Calculated properties

monolayer PtSe2 in contact with Au(111)
functional: r2SCAN+rVV10
work per unit area to rigidly separate the interface: 0.798 J/m²
monolayer–substrate separation: 2.64 Å
contact work function: 5.23 eV
change in vacuum level upon adsorption of the 2D material: -0.407 eV

cubic TiN(100)/orthorhombic BaMgF4(010), lattice match 2
functional: r2SCAN+rVV10
remark: this method failed a lab check: work of separation
interface separation energy: 0.465 J/m²

rhombohedral PtCoO2(01-12)/triclinic Nb2Se9(010)
functional: r2SCAN+rVV10
remark: this method failed a lab check: work of separation
interface separation energy: 1.11 J/m²

Er3Si5/Si(110) Schottky junction
functional: r2SCAN
interfacial energy γ: 0.595 J/m²

hexagonal Mg(0001)/trigonal PtS2(0001) contact
functional: r2SCAN+rVV10 with HSE06 band edges
remark: this method failed a lab check: a barrier's change between two metals on one substrate
barrier height ΦBn: 0.612 eV
barrier height ΦBp: 0.588 eV

cubic Pd(100)/tetragonal BaSrTi2O6(100) [perovskite (110)], lattice match 3
functional: r2SCAN+rVV10
remark: this method failed a lab check: work of separation
interface separation energy: 1.23 J/m²

orthorhombic Pd3B(010)/orthorhombic Sr2Sn(100) contact
functional: r2SCAN+rVV10 with HSE06 band edges
remark: this method failed a lab check: a barrier's change between two metals on one substrate
barrier height ΦBn: 0.351 eV
barrier height ΦBp: 0.176 eV

double perovskite YSr2SbO6
functional: HSE06
calculated lowest direct bandgap: 5.85 eV
calculated SOC-corrected band gap: 5.78 eV